Calculated properties

## K2CuO2 (space group Immm)
r2SCAN meta-GGA results
maximum local magnetic moment: 0.59 μB
saturation magnetization: 0.00 T
energy of the lowest non-ferromagnetic order relative to the ferromagnetic state: -9 meV per magnetic atom